r²SCAN molecular dynamics gives one impact of a neutral 8 eV He atom on clean W(100) surface (incident along the normal, on a line that passes 1.18 Å from W at the top and 1.37 Å from W 1.5 Å below the top, slab at 0 K) (remark: one trajectory, not a mean) a maximum He penetration depth (measured from the highest target atom, negative above it) of 0.24 Å, a closest-approach distance r_min of the projectile to any tungsten atom of 1.38 Å and a maximum recoil energy of any W target atom of 0.39 eV.